Task: estimate the ωB97M-V//ωB97X-D3(BJ) result for gaseous Ir(iPr-amd) (name: (N,N'-diisopropylacetamidinato)iridium) (remark: a ground state's spin is unsure).
Answer: proportion of Ir 5d character in the extra electron's orbital at the rearranged anion geometry 79 %, proportion of N 2p character in the extra electron's orbital at the rearranged anion geometry 14 % and rms radius of the added electron's orbital after rearrangement of the anion 1.6 angstrom